First-principles data

a free-standing (-111) film of 5 cation layers cut from monoclinic (P21/c) ZrO2, with 1 × (O replaced by 2 F) on each face per 44 Å² cell; one-shot HSE06 on r²SCAN+rVV10 orbitals and geometries (remark: not checked against measurements); surface energy (mean of both faces, relative to the crystal and free HF and H2O at 0 K) 0.26 J/m2; energy relative to the bulk monoclinic (P21/c) phase and free HF and H2O at 0 K 72.5 meV per cation; energy change from the bare film (per O replaced by 2 F, taking up HF and giving off H2O, negative if favorable) -2.166 eV; change in ionisation energy from the bare film (from the bulk band edge, mean of both faces) 0.18 eV